Calculated properties

## fluorinated (0001)-oriented alpha-phase Al2O3, fluorine areal density 15.3×10¹⁴ cm⁻², ligand transfer F* + CH3COCl → Cl* + CH3COF, which hands Cl to a top Al atom (originally bonded to 3 O and 3 F), 1.37 nm² cell
r2SCAN+rVV10 results
remark: the saddle covers only part of the step
Cl-Al separation at the saddle point (bond formed in the reaction): 2.22 Å
C-F separation at the saddle point (bond formed in the reaction): 2.70 Å
r(C-Cl) at the TS, bond broken: 2.40 Å
F-Al distance at the transition state, a bond that the reaction breaks, shorter of two: 1.70 Å
F-Al distance at the transition state, a bond that the reaction breaks, longer of two: 1.92 Å
ω_imag at the TS, lower bound on its absolute value: 83 cm⁻¹